formula  space group  theory  result
CrMnGeF6  Cc, no. 9  r2SCAN+U  ⟨V_Bader⟩(Mn) 12.0 Å³; ⟨V_Bader⟩(Cr) 13.6 Å³; ⟨V_Bader⟩(Ge) 18.3 Å³; ⟨V_Bader⟩(F) 15.8 Å³
TaMnSr2O6  P2_1/c, no. 14  r2SCAN+U  ⟨V_Bader⟩(Sr) 15.8 Å³; ⟨V_Bader⟩(Mn) 7.7 Å³; ⟨V_Bader⟩(Ta) 8.8 Å³; ⟨V_Bader⟩(O) 12.9 Å³